Simulation summary

* Ca₅CuO₆ (space group C2/m, No. 12): derived from displacements and Berry phases for the dielectric response (r2SCAN+U) frequency of the softest polar mode 74 cm⁻¹
* CuNiV₄O₁₂ (space group P1̄, No. 2): derived from displacements and Berry phases for the dielectric response (r2SCAN+U) frequency of the softest polar mode 80 cm⁻¹